First-principles data

Formula, Space group, experimental value, Theory, Result
simple hexagonal elemental phosphorus, -, "P (cubic P4, I-43m): density = 1820 kg/m³ (298 K); P (phase not stated): cohesive energy = 3.44 eV per atom (sublimation energy)", DFT-PBE, density 3.48 g/cc; formation energy ΔEcp relative to the most competing phases 471 meV per atom; cohesive energy 3.04 eV per atom; DOS at EF 0.42 per eV per atom
K3VO(CO3)(O2)2, Cm, -, DFT-r2SCAN, density 2.66 g/cc; formation energy ΔEcp relative to the most competing phases 56 meV per atom; cohesive energy 4.70 eV per atom
SrCaMn2O6, P-6m2, -, r2SCAN+U, density 4.65 g/cc
Mn2TiMoO6, R3, -, r2SCAN+U, density 5.24 g/cc; formation energy ΔEcp relative to the most competing phases 50 meV per atom
MnNa2Cl4, Pbam, "density = 2.54 g/cm³ (Sr2PbO4 type, single crystal, X-ray density)", r2SCAN+U, density 2.55 g/cc; formation energy ΔEcp relative to the most competing phases 6 meV per atom
MgI2, P63mc, "MgI2 (P-3m1): density = 4.43 g/cm³ (observed density), cohesive energy = 174.3 kcal/mol (298 K)", r2SCAN+rVV10, density 4.49 g/cc; formation energy ΔEcp relative to the most competing phases -654 meV per atom; cohesive energy 2.80 eV per atom
AuRbCl2, C2/m, -, r2SCAN+rVV10, density 4.94 g/cc; formation energy ΔEcp relative to the most competing phases 81 meV per atom; cohesive energy 3.09 eV per atom
PdTeS, P2_1, -, r2SCAN+rVV10, density 6.29 g/cc; cohesive energy 3.64 eV per atom